Simulation summary

Hf3PtS3Se5 (P3m1) / DFT-LDA (remark: doubtful: the gap is so narrow that the bands may be crossed or inverted) / calculated minimum vertical band gap: 0.889 eV
K2MgZnSTe2 (Cm) / DD-r²SCANH / calculated minimum vertical band gap: 3.838 eV
SrInS2Cl (C2/m), on the lattice of SrBiS2Cl / hybrid DFT (HSE06) / calculated minimum vertical band gap: 2.325 eV
ZrS2 (zirconium disulfide) (R-3m) / HSEsol / calculated minimum vertical band gap: 2.397 eV
Cd4PbS4Se (R3m) / optB86b-vdW / calculated minimum vertical band gap: 0.902 eV
KGaSnS4 (potassium gallium tin sulfide) (I-4), under biaxial strain of -1.5% in the (001) plane / TM / calculated minimum vertical band gap: 2.785 eV [experimental value: unstrained KGaSnS4 (cubic, Pa-3): band gap 2.1 eV]
O (Cmme) / BEEF-vdW / calculated minimum vertical band gap: 0.896 eV
B4N2PAs (R3m) / mBEEF / calculated minimum vertical band gap: 1.008 eV
SrCa2NAs (P4/mmm) / DFT (r2SCAN) / calculated minimum vertical band gap: 0.665 eV
InSe (indium monoselenide) (C2/m), uniaxial [001] strain of -4.5%, laterally clamped / rVV10 (remark: doubtful: it relaxed to a cell whose proportions differ from the given one's by over 8%) / calculated minimum vertical band gap: 0.883 eV [experimental value: unstrained InSe (rhombohedral, R3m): smallest direct gap 1.35 eV]
CuAu-ordered GaAlN2 (P-4m2) / BLYP / calculated minimum vertical band gap: 2.993 eV
CuInSiSe4 (I-4) / hybrid DFT (HSE06) / calculated minimum vertical band gap: 2.243 eV / directional harmonic mean hole mass ⟨1/mh*⟩⁻¹: 0.428 mₑ
SiC (silicon carbide) (Imm2), under biaxial strain of -1.6% in the (100) plane / GW (G0W0 from r²SCAN) / calculated minimum vertical band gap: 2.477 eV [experimental value: unstrained SiC (cubic, F-43m): smallest direct gap 6.0 eV (300 K)]
Mo3Ge2Si4 (C222), using the Ta3Ge2Si4 cell parameters / hybrid DFT (HSE06) / calculated minimum vertical band gap: 0.765 eV
NaCuHgGeSSe3 (P1), using the NaCuHgSnSSe3 cell parameters / PBEsol0 / calculated minimum vertical band gap: 1.517 eV
CaC2N2Se2 (C2/c), +1.2% uniaxial strain along [010] / hybrid DFT (HSE06) / calculated minimum vertical band gap: 4.158 eV